Computed values

crystal, system, theory, remark, result
interstitial O near the Al2O3/GaN(0001) interface, "5.9 Å into the GaN from interface 1, the Ga face, (0001), of GaN against Al2O3, bonded to 4 Ga at charge +2, bonded to 3 Ga + 1 N at charge 0", TASK, one site in one model; includes a wider rearrangement of the stack; the defect moves or rebonds away from this site; the same calculation in HSE06 missed its lab check, energy of the +2/+1 transition level relative to the valence-band edge of GaN 1.22 eV; energy of the +1/0 transition level relative to the valence-band edge of GaN 1.12 eV
an O vacancy with added N near the interface of HfO2 on GaN(0001), "0.8 Å into the amorphous HfO2 from interface 1, the Ga face, (0001), of GaN against HfO2", TASK, one site in one model; includes a wider rearrangement of the stack; the same calculation in HSE06 missed its lab check, energy of the +3/+2 transition level relative to the valence-band edge of GaN 0.44 eV; energy of the +2/+1 transition level relative to the valence-band edge of GaN 0.35 eV; energy of the +1/-1 transition level relative to the valence-band edge of GaN 0.70 eV
interstitial H near the SiO2/GaN(1-100) interface, "3.3 Å from interface 1 in a-SiO2, bonded to 1 O for q = +1 and to 1 Si for q = -1", TASK, one site in one model; one charge is only metastable; its depth differs with its charge; the same calculation in HSE06 missed its lab check, energy of the +1/0 transition level relative to the valence-band edge of GaN 4.18 eV
C on Ga's site with added H near the interface of Si3N4 on the polar faces of GaN, "in the GaN, 0.5 Å away from interface 1 with Si3N4, gallium face (0001)", HSE06 hybrid DFT, one site in one model; one charge is only metastable; includes a wider rearrangement of the stack; this method missed its lab check, energy of the 0/-1 transition level relative to the valence-band edge of GaN 3.50 eV; energy of the -1/-2 transition level relative to the valence-band edge of GaN 3.51 eV
near-interfacial oxygen vacancy in the Al2SiO5/GaN(0001) system, "3.3 Å into amorphous Al2SiO5 from interface 1 (Ga face, (0001), of GaN against Al2SiO5), site bonded to 2 Al + 1 Si", TASK, one site in one model; a metastable level in HSE06; the same calculation in HSE06 missed its lab check, energy of the +1/0 transition level relative to the valence-band edge of GaN 1.37 eV
near-interface H interstitial at coherently strained Al0.5Ga0.5N on GaN(0001), "Ga-polar (0001) GaN/Al0.5Ga0.5N interface #1, site 2.7 Å into GaN, 1-fold coordinated to N at q = +1, 3-fold to Ga at q = -1", HISS, one site in one model; its depth differs with its charge; the same calculation in HSE06 missed its lab check, energy of the +1/-1 transition level relative to the valence-band edge of GaN 3.39 eV
Si on Ga's site with added H near the interface of pseudomorphic Al0.25Ga0.75N on GaN(0001), "3.6 Å into the GaN from interface 1, the Ga face, (0001), of GaN against Al0.25Ga0.75N", HSE06 hybrid DFT, one site in one model; a metastable level; the passivant doesn't stay bonded at the defect; this method missed its lab check, energy of the +1/0 transition level relative to the valence-band edge of GaN 1.30 eV